| Formula | Space group | Functional | Result |
|---|---|---|---|
| TiScSbO6 | No. 163 | DFT (r2SCAN) | occupation n_3d per Sc atom 1.0; VBM-referenced center of mass of the occupied Sc 3d partial DOS -2.69 eV; occupation n_3d per Ti atom 1.9; VBM-referenced center of mass of the occupied Ti 3d partial DOS -3.03 eV; occupation n_5s per Sb atom 0.6; VBM-referenced center of mass of the occupied Sb 5s partial DOS -7.57 eV |
| Ru2Ho3Ge3 | No. 63 | DFT (r2SCAN) | occupation n_4p per Ge atom 2.9; germanium 4p band centre (filled states only, Fermi level at zero) -2.98 eV |
| Ag5Li3F8 | No. 166 | DFT (r2SCAN) | heat of formation -1.8 eV/atom |
| C18H33N3O5 | P1 | r²SCAN+rVV10 | B/G ratio 2.18; P-wave velocity VP 3.84 km/s; transverse wave speed cT 2.05 km/s; average speed of sound 2.29 km/s; Debye temperature 335 K; minimum lattice thermal conductivity 1.1 W/(m K) |
| Na3YB2O6 | No. 14 | DFT (r2SCAN) | average Na Bader charge 0.88 e; average Y Bader charge 2.26 e; average B Bader charge 2.39 e; average O Bader charge -1.62 e |
| AlCr4Hf | No. 216 | DFT (r2SCAN) | D(EF) with spin-orbit interaction 1.04 per eV per atom; atomisation energy per atom including spin-orbit effects 3.80 eV/atom |
| Cs3Pr(PO4)2 | P-3m1 | DFT (r2SCAN) | dNN(P–O) 1.52 Å; dNN(Pr–O) 2.38 Å; dNN(Cs–O) 2.91 Å |
| Sn3AuTl2S8 | No. 160 | r²SCAN+rVV10 | calculated band gap with SOC 0.00 eV |